## gas-phase dissociation MoEtCl3 → MoEtCl2 + Cl
CCSD(T)//ωB97X-D3(BJ) results
remark: not checked against measurements
bond dissociation energy (BDE) at 0 K: 3.73 eV

## dried a-SiO₂ with strained, exposed Si atoms and 1.4 free OH groups per nm², surface O atom (bonded to 2 Si, and to Al of the adsorbate; 0.4 Å below the adsorbate-free surface's top heavy atom) beside intact adsorbed AlMe3, coverage 0.69 × 10¹⁴ cm⁻²
r2SCAN+rVV10 results
remark: one small patch, and a learned potential made the glass; the surface is metastable, as it has a lower form; partly dissociated, with a bond stretched by over 18%; at best metastable, as a reacted form is lower
d_min(O–Si): 1.72 Å
longest O–Si bond: 1.87 Å
oxygen–aluminum bond distance to the adsorbate: 1.83 Å

## Pb-substituted rutile TiO₂ with interstitial hydrogen (8-f.u. supercell, 1 Pb_Ti, 2 H_i), lowest-energy configuration found, relaxed at zero stress, space group Cm, ideal rutile axes a ≤ b, single domain, clamped, 0 K
LDA results
remark: the same calculation in r2SCAN+rVV10 missed its lab check; undoped rutile TiO2 comes out much too soft
lowest principal static k-value: 25.8
principal static dielectric constant ε2 (ε1 ≤ ε2 ≤ ε3): 46.6
largest eigenvalue of the static dielectric tensor: 67.9

## electron-impact ion-pair formation from gas-phase WF₅(NH₂) yielding WF₅⁺ and NH₂⁻
r2SCAN-D4//ωB97X-D3(BJ) results
remark: not checked against measurements
0 K thermochemical limit for the reaction: 11.71 eV

## Σ83 (735)[11-2] symmetric tilt grain boundary in rock-salt TiC
RPBE results
remark: not checked against measurements
grain boundary energy: 2.387 J/m²

## 5-layer stack of WSe2 in AbA BcB CaC BcB AbA stacking, stacking notation starts at the bottom, capitals mark anions
r2SCAN+rVV10 results
remark: not checked against measurements
CBM at 0.56 of Γ→K vs. vacuum (top surface): -3.753 eV
projected weight of the lowest-energy conduction band state on layer 1 from the bottom: 13 %
projected weight of the lowest-energy conduction band state on layer 2 from the bottom: 25 %
projected weight of the lowest-energy conduction band state on layer 3 from the bottom: 24 %
projected weight of the lowest-energy conduction band state on layer 4 from the bottom: 25 %
projected weight of the lowest-energy conduction band state on layer 5 from the bottom: 13 %

## initially bare Ge(100), with buckled dimers (p(2×2)), after adsorbing 1.6 H per nm², 1.28 nm² cell
r2SCAN+rVV10 results
average Bader charge on added H atoms coordinated to 1 Ge: -0.31 e
average H–Ge bond length of added H bonded to 1 Ge: 1.539 Å

## C impurity at the coincidence interface of (110)-oriented Mo and (0001)-oriented Ru, one solute per 1.05 nm² of interface, lattice-matched at 15:16 surface cells with a 24.7° twist, mismatch strain of 3% and 0.9% taken up by Ru
r2SCAN results
remark: this method missed its lab check; an idealized interface, with no sites tried inside the Ru
change in Griffith work of interfacial separation per solute atom (Rice-Wang, negative if embrittling), solute on the molybdenum fracture surface: -0.45 eV
work of separation with solute minus that without, per area (solute on the Mo side of the fracture): -0.07 J/m²

## Al/Ir-terminated IrAl(110) with adsorbed SiO
detailed balance with unit sticking on rev-vdW-DF2 results
remark: this method missed its lab check on binding energies; a pose that displaces a surface atom is lower
log10(k_des/s⁻¹) at 200 °C: -12.9
log10(k_des/s⁻¹) at 300 °C: -7.9
log10(k_des/s⁻¹) at 400 °C: -4.4

## reaction Ti(C₂H₄)(CH₃)Cl₂* → Ti(CH₃)Cl₂* + C₂H₄* on Al-terminated γ-TiAl(110)
optB88-vdW//rev-vdW-DF2 results
remark: the same calculation in rev-vdW-DF2 missed its lab check
Ea from the adsorbed reactant: 0.61 eV

## fluorinated rutile SnO₂(110) surface with 4.7 terminal and 4.7 bridging F atoms per nm², periodic surface cell, 1.29 nm² in area
HSE06//r2SCAN+rVV10 results
remark: sensitive to the slab's thickness
VBM of the upper half of the slab vs. vacuum: -10.94 eV
lowest empty level of the top half of the slab, measured from vacuum: -7.65 eV

## Co/Si-terminated CoSi(100) with adsorbed CH₃NHCCH₂
rev-vdW-DF2 results
adsorbate net charge from Bader charge analysis: -0.61 e
adsorption-induced work function change at a coverage of one adsorbate per 1.17 nm²: -0.44 eV
highest harmonic vibrational frequency of the adsorbate: 3351 cm⁻¹